compound, functional, minimum adsorbate–surface Hf–Si distance [Å], shortest Hf-Hf bond length at the adsorbate/surface interface [Å], minimum adsorbate–surface C–Hf distance [Å], length of the Hf–C bond in the adsorbed state [Å], longest C–H bond in the adsorbed species [Å]
Si-terminated HfSi(210) slab with Hf(CH3)2 adsorbed (bulk axes b < c < a), rev-vdW-DF2, 2.50, 3.00, 2.54, 2.29, 1.12